{"compound": "α-tin monoxide", "space_group": "P4/nmm", "system": "sodium replacing tin (Na(Sn)), charge -1, atom: Sn with 4 O at 2.16 to 2.28 Å, 3.4 Å from the defect", "method": "PBEsol ΔSCF on r2SCAN geometries", "remark": "such values missed their lab check, which had only other elements", "Sn 3d XPS chemical shift relative to the defect-free host [eV]": -0.34}
{"compound": "baddeleyite-type hafnium oxide", "system": "zirconium–tin complex (Zr(Hf)–Sn(Hf)), charge 0, atom: Sn with 7 O at 2.04 to 2.39 Å, part of the defect", "method": "r2SCAN ΔSCF", "remark": "such values missed their lab check, which had only other elements", "Sn 3d binding energy minus that of tin substituting for hafnium in charge state 0 [eV]": 0.00, "Sn 3d BE shift due to initial-state effects, relative to the Sn-on-Hf defect at q = 0 [eV]": 0.01, "final-state contribution to the Sn 3d core-level shift relative to Sn on the Hf site in charge state 0 [eV]": -0.01}
{"compound": "monoclinic gallium oxide", "system": "zinc–tin complex (Zn(Ga)–Sn(Ga)), charge 0, on the Ga site with 6 O at 1.94 to 2.07 Å, atom: Sn with 6 O at 1.99 to 2.12 Å, part of the defect", "method": "PBEsol ΔSCF on r2SCAN geometries", "remark": "such values missed their lab check, which had only other elements", "Sn 3d binding energy minus that of tin substituting for gallium in charge state +1 [eV]": -0.47}
{"compound": "gallium nitride (GaN)", "system": "tin–lithium complex (Sn(Ga)–Li(Ga)), charge -1, atom: Sn with 4 N at 1.99 to 2.09 Å, part of the defect", "method": "r2SCAN ΔSCF", "remark": "such values missed their lab check, which had only other elements", "Sn 3d binding energy minus that of tin substituting for gallium in charge state +1 [eV]": -0.95, "Sn 3d BE shift due to initial-state effects, relative to the Sn-on-Ga defect at q = +1 [eV]": -0.96, "final-state contribution to the Sn 3d core-level shift relative to Sn on the Ga site in charge state +1 [eV]": 0.01}